DFT results

| Compound | System | Functional | Remark | d_Ge-H [Å] | Shortest Ge-Si bond distance [Å] | Maximum Ge–Si bond length [Å] | Bonded Ge–Ge distance [Å] |
|---|---|---|---|---|---|---|---|
| Si₀.₅Ge₀.₅(100)-(2×1):H with one H per dimer atom | surface Ge atom (bonded to H, 2 Si and Ge; level with the surface's top heavy atom; one of 2 alike) | r2SCAN+rVV10 | one random arrangement of the alloy | 1.54 | 2.40 | 2.46 | 2.44 |